* Sr2Pd2Mn2Si3Ge (C2): HISS DOS within ~0.4 eV of E$_F$ 0.309 states/eV per atom, spin polarization near E$_F$ 13.42 %, largest local spin magnetic moment μ$_{spin}$ 4.380 μB
* Mg$_3$La$_3$AlGa$_2$Si$_3$ (C2): DFT-r2SCAN DOS within ~0.4 eV of E$_F$ 0.360 states/eV per atom
* BaCd2AgZn (Fmm2): optB86b-vdW DOS within ~0.4 eV of E$_F$ 0.609 states/eV per atom
* Ti$_4$Cd (Fmmm): r2SCAN+SOC DOS within ~0.4 eV of E$_F$ 1.090 states/eV per atom
* In$_2$Sc$_3$P$_2$N$_3$ (C2/m): HSE12s DOS within ~0.4 eV of E$_F$ 0.137 states/eV per atom
* Ta2MoWS8 (P1): optB86b-vdW (remark: doubtful: the cells may differ in a second way, such as a distortion that only some of them made, so their differences needn't come from the stated change) DOS within ~0.4 eV of E$_F$ 0.454 states/eV per atom
* Ti$_6$FeRuRh$_4$ (I4/mmm): OFR2 DOS within ~0.4 eV of E$_F$ 0.909 states/eV per atom
* Nb$_4$VCrC$_2$N$_4$ (Cm), -1.5% biaxial strain in the (100) plane: DFT-HSE06 DOS within ~0.4 eV of E$_F$ 0.258 states/eV per atom, E$_{strain}$ 10.67 meV/atom, average in-plane stress (σ$_{xx}$ + σ$_{yy}$)/2 (tensile > 0) -11.63 GPa
* Co4Ni2AlIn5 (I4/mmm): BEEF-vdW DOS within ~0.4 eV of E$_F$ 0.723 states/eV per atom
* TaNb$_3$V$_4$Al$_4$ (Pmm2), +1% biaxial strain in the (001) plane, other dimensions held: WC DOS within ~0.4 eV of E$_F$ 0.912 states/eV per atom
* BaSr$_3$Hg$_4$In$_4$ (Pm): DFT-HSE06 DOS within ~0.4 eV of E$_F$ 0.406 states/eV per atom
* BaNi2Ge2 (Fmmm): DFT-r2SCAN DOS within ~0.4 eV of E$_F$ 0.571 states/eV per atom, frequency of the highest optical mode at Γ in the computed cell 258.1 cm-1
* Zr$_5$MoN$_6$ (P-6m2): WC DOS within ~0.4 eV of E$_F$ 0.424 states/eV per atom
* Sr3CaRuN4 (P1): DFT-PBEsol DOS within ~0.4 eV of E$_F$ 0.460 states/eV per atom, frequency of the highest optical mode at Γ in the computed cell 677.2 cm-1
* ScAgGa (Cmcm): HISS DOS within ~0.4 eV of E$_F$ 0.428 states/eV per atom
* Ti$_2$BiAs$_3$ (Fmm2): r2SCAN+rVV10 DOS within ~0.4 eV of E$_F$ 0.287 states/eV per atom
* In$_3$N$_2$P (P3m1), +2% uniaxial strain along [11-20]: DFT-HSE06 DOS within ~0.4 eV of E$_F$ 0.048 states/eV per atom, E$_{strain}$ 2.635 meV/atom, σ$_{uniaxial}$ (tensile > 0) 2.345 GPa
* HfAuGa (P-6m2): DFT-PBEsol (remark: doubtful: the cell's symmetry or starting geometry may have kept it from a lower structure) DOS within ~0.4 eV of E$_F$ 0.468 states/eV per atom
* Cr3Si-type Ta$_3$Si: DFT-PBEsol DOS within ~0.4 eV of E$_F$ 0.921 states/eV per atom, frequency of the highest optical mode at Γ in the computed cell 263.8 cm-1
* Sn5GeSi3C3 (Cm), -1% biaxial strain in the (010) plane: DFT-PBEsol DOS within ~0.4 eV of E$_F$ 0.129 states/eV per atom, E$_{strain}$ 2.340 meV/atom, average in-plane stress (σ$_{xx}$ + σ$_{yy}$)/2 (tensile > 0) -1.883 GPa
* orthorhombic YHgGa2Al (F222, No. 22): DFT-HSE06 DOS within ~0.4 eV of E$_F$ 0.320 states/eV per atom, frequency of the highest optical mode at Γ in the computed cell 287.9 cm-1
* MgCu$_4$P$_2$ (P4$_2$/mnm), -1.6% biaxial strain in the (001) plane: DFT-r2SCAN DOS within ~0.4 eV of E$_F$ 0.131 states/eV per atom, E$_{strain}$ 3.731 meV/atom, average in-plane stress (σ$_{xx}$ + σ$_{yy}$)/2 (tensile > 0) -2.969 GPa
* Sn$_2$SiGe$_2$ (Imm2): SOGGA11 DOS within ~0.4 eV of E$_F$ 0.187 states/eV per atom, formation energy referenced to the Imm2 phases of Sn$_2$Si$_3$ and Sn$_2$Ge$_3$ -0.570 meV/atom
* Ru$_5$NiAl$_6$ (P4/mmm): DFT (LDA) DOS within ~0.4 eV of E$_F$ 0.671 states/eV per atom
* YbAgRuSi2 (F222): DFT-PBEsol DOS within ~0.4 eV of E$_F$ 2.240 states/eV per atom, frequency of the highest optical mode at Γ in the computed cell 439.4 cm-1, formation energy referenced to the I4/mmm phases of YbRu$_2$Si$_2$ and YbAg$_2$Si$_2$ 98.66 meV/atom
* Ta$_8$AlGaGe$_2$ (P422), -2.4% biaxial strain in the (001) plane: DFT-HSE06 DOS within ~0.4 eV of E$_F$ 0.417 states/eV per atom, E$_{strain}$ 23.34 meV/atom, average in-plane stress (σ$_{xx}$ + σ$_{yy}$)/2 (tensile > 0) -8.818 GPa
* SrPdAs (Cmcm): DFT-HSE06 (remark: doubtful) DOS within ~0.4 eV of E$_F$ 0.380 states/eV per atom
* SiC$_2$P$_4$ (Pn-3m): MS0 DOS within ~0.4 eV of E$_F$ 0.540 states/eV per atom
* Ge13C (I-4m2): rVV10 DOS within ~0.4 eV of E$_F$ 0.097 states/eV per atom
* Y$_2$Zr$_2$PbSb (Imma): r2SCAN+SOC DOS within ~0.4 eV of E$_F$ 0.740 states/eV per atom
* Zr$_2$Ge (P4/nmm): DFT (LDA) DOS within ~0.4 eV of E$_F$ 0.725 states/eV per atom
* Hf$_3$SnSe$_8$ (P-3m1): r2SCAN+rVV10 DOS within ~0.4 eV of E$_F$ 0.163 states/eV per atom